Calculated properties

Calculations on an N atom (in C10H26MoN3O; bonded to C and Mo) of the adsorbed product of the step O-Mo(NtBu)2(NMe2)* + H2O → O-Mo(NtBu)(NHtBu)(NMe2)(OH)* (earlier: Mo(NtBu)2(NMe2)2 binds at O-H and loses NMe2 as HNMe2) on α-cristobalite SiO2(101) surface with 4.9 single silanol groups per nm² (coverage 0.61 × 10¹⁴ cm⁻²) with HSE06 ΔSCF on r2SCAN+rVV10 geometries (remark: not checked against measurements; the product may have lower forms) yield a core-level N 1s binding-energy shift (relative to N bonded to C and Mo in gaseous Mo(NtBu)2(NMe2)2) of 1.77 eV. Calculations on an N atom (in Cl4H3N2Si2; bonded to H, N and Si; accepting an H bond from N) of the adsorbed product of the step N-Si(SiCl3)Cl2* + N2H4 → N-Si(SiCl3)Cl(NHNH2)* + HCl (earlier: Si2Cl6 binds at N-H and loses Cl as HCl; SiCl3 = trichlorosilyl) on β-Si3N4(0001) with 6.0 NH2 and 6.0 NH per nm² (coverage 0.67 per nm²) with PBEsol ΔSCF on r2SCAN+rVV10 geometries (remark: not checked against measurements; the product may have lower forms) yield a BE(N 1s) − BE(N 1s, N bonded to 2 H and N in N2H4 gas) of -2.16 eV. With r2SCAN ΔSCF on r2SCAN+rVV10 geometries, we obtain for an N atom (in C2H6N; bonded to 2 C, and to 2 Al of the surface) of reacted Ta(NMe2)5 (split into C8H24N4Ta (on Al and N) and C2H6N (on Al)) on pristine AlN (10-10) facet (coverage 0.59 × 10¹⁴ cm⁻²) (remark: not checked against measurements; other products may be lower) a N 1s binding energy shift with respect to N bonded to 2 C and Ta in gaseous pentakis(dimethylamido)tantalum, average of 5 such atoms of 0.17 eV, an initial-state component of the N 1s core-level shift (CLS) with respect to N bonded to 2 C and Ta in the free Ta(NMe2)5 molecule, averaged over the 5 such atoms of 1.05 eV and a ΔEFS(N 1s) relative to N bonded to 2 C and Ta in gaseous Ta(NMe2)5, mean over 5 such atoms of -0.88 eV.